DFT results

- LiMnCrF6 in P-421m: r2SCAN+U calculated density 3.68 g/cm^3, decomposition energy (negative if stable) 41 meV atom⁻¹; vs expt.: LiMnCrF6 (trigonal, P321): density = 3.698 g/cm³ (X-ray density)